Simulation summary

orthorhombic In3PAsSb (space group Imm2, orthorhombic) by HSE06 → computed smallest valence-to-conduction band gap at the same k-point 0.432 eV
orthorhombic Ga2AlAs3 (space group Imm2, orthorhombic), (010) face, 12.1 Å slab by PBE+rVV10L → computed smallest valence-to-conduction band gap at the same k-point 1.292 eV
tetragonal ordered Hf0.5Ti0.5O2 (space group P-421m, tetragonal) by revPBE → computed smallest valence-to-conduction band gap at the same k-point 2.556 eV
orthorhombic ordered In0.4Ga0.6P (space group Imm2, orthorhombic), (100) face, 6.0 Å slab by PBE0@PBE → computed smallest valence-to-conduction band gap at the same k-point 2.141 eV; vs observed: In0.4Ga0.6P (alloy, F-43m): optical gap 1.85 eV (approximate, 3.5-4 nm film made by ion implantation on GaP(111), optical absorption)
orthorhombic GaAl2AsSb2 (space group Imm2, orthorhombic), (010) face, 12.7 Å slab by rSCAN → computed smallest valence-to-conduction band gap at the same k-point 0.983 eV
CsKSnCl6 (space group F-43m), (110) surface, 14.9 Å film by PBE+D3(BJ) → computed smallest valence-to-conduction band gap at the same k-point 2.584 eV
rhombohedral Bi2Te2Se (space group R3m, rhombohedral) by HSE06@PBE → computed smallest valence-to-conduction band gap at the same k-point 0.702 eV; vs observed: Bi2Te2Se (R-3m): band gap 0.3 eV (n-type)
hexagonal WSeTe (space group P63mc, hexagonal), atomically thin sheet, 2-layer-thick film by HSE06@PBE → computed smallest valence-to-conduction band gap at the same k-point 1.451 eV
monoclinic In2Si2O7 (indium disilicate) (space group C2/m, monoclinic), (110) face, 15.7 Å slab by HSE06@PBE → computed smallest valence-to-conduction band gap at the same k-point 4.139 eV
monoclinic ordered InTe0.5Se0.5 (space group Cm, monoclinic) by HSE06@PBE → computed smallest valence-to-conduction band gap at the same k-point 0.861 eV
6R-lead(II) iodide by HSE06@PBE → computed smallest valence-to-conduction band gap at the same k-point 2.824 eV; vs observed: PbI2 (P-3m1): band gap 2.3 eV
monoclinic MgPb3I8 (space group P2/m, monoclinic), atomically thin sheet, 1-layer-thick film by PBE+D3(BJ) → computed smallest valence-to-conduction band gap at the same k-point 2.745 eV
cubic BAs (space group F-43m), (110) surface, 15.2 Å film by HSE03 → computed smallest valence-to-conduction band gap at the same k-point 2.027 eV; vs observed: bulk BAs (F-43m): smallest direct gap 4.12 eV (298 K, ellipsometry)
Hf2Se3S3 (space group Pm) by LDA (remark: doubtful: the gap is so narrow that the bands may be crossed or inverted) → computed smallest valence-to-conduction band gap at the same k-point 0.299 eV
Na5LiC6 (space group Imm2), (010) surface, 18.2 Å film by PBEsol → computed smallest valence-to-conduction band gap at the same k-point 3.203 eV
rhombohedral CdBe4S3Se2 (space group R3m, rhombohedral) by LAK → computed smallest valence-to-conduction band gap at the same k-point 2.866 eV